Calculated properties

Compound, Symmetry, Functional, Bulk modulus [GPa]
Ba1 Ir1 Pb1, P4/nmm, PET-MAD-S 1.6 (machine-learned potential), 31